compound & space group & functional & average distance d_avg from Ge to the 8 nearest atoms [Å] \\
\hline
orthorhombic Pt2SiGe & No. 26 & DFT-r2SCAN & 2.667 \\